DFT results

With hybrid DFT (HSE06), we obtain for tetragonal ordered Sn₀.₅Si₀.₅S₂ in I-4, No. 82 (remark: doubtful) an electron effective mass of 0.50 electron masses.